Calculated properties

Al3CdPd12 (space group Im-3m, cubic) / DFT-r2SCAN (remark: doubtful: the cell and its end members may not have kept one structure) / energy of mixing from Pd3Cd and Pd3Al in the Pm-3m structure: 5.966 meV/atom